First-principles data

[r²SCAN] Se19Ta14Te7 (P1, No. 1): density = 8.83 g/cm³, energy above competing phases = 21 meV/atom, cohesive energy = 5.16 eV/atom